[r2SCAN+rVV10] In4SnTe5 (space group I4/mmm): mean Bader basin volume (In) = 23.2 Å³, mean Bader basin volume (Sn) = 24.9 Å³, mean Bader basin volume (Te) = 36.6 Å³